Computed values

the gas-phase ligand exchange Rh(acac)(cod) + Al(CH3)3 → Rh(CH3)(cod) + Al(acac)(CH3)2, acac: acetylacetonate, cod: 1,5-cyclooctadiene / ωB97X-D3(BJ) / singlet TS entropy with respect to the isolated reactants (step 2 of 2, 298 K, 1 bar) -211.7 J/(mol K) / ZPE correction to the TS enthalpy relative to the isolated reactants (singlet surface, step 2 of 2) 8.9 kJ/mol
gas-phase ligand exchange Ru(C2H5)Cp(CO)2 + AlH3 → RuH(C2H5)(CO)2 + AlH2Cp / ωB97X-D3(BJ) / singlet TS entropy with respect to the isolated reactants (step 1 of 2, 298 K, 1 bar) -159.2 J/(mol K) / ZPE correction to the TS enthalpy relative to the isolated reactants (singlet surface, step 1 of 2) 6.3 kJ/mol